First-principles data

With r²SCAN+rVV10, we obtain for orthorhombic RbCdScSe3 in #63 (remark: without LO-TO splitting) a highest Γ-point phonon frequency of 249 cm^-1. Calculations on tetragonal NiPdBe2 in #123 with DFT-PBEsol yield a magnetization M of 0.00 μB/atom.